Calculated properties

| formula | theory | Si-Ge bond distance to the departing ligand in the reactant complex [Å] | Wiberg-Mayer bond order to the leaving group (total) | relaxed force constant of the bond that breaks [N/m] | q_Bader(leaving ligand) in the reactant [e] | electronic dissociation energy to frozen fragments [kJ mol⁻¹] |
|---|---|---|---|---|---|---|
| the gas-phase reaction SiH3(GeH3) → SiH3 + GeH3 | PBE0-D3(BJ) | 2.370 | 1.00 | 163 | -0.17 | 312 |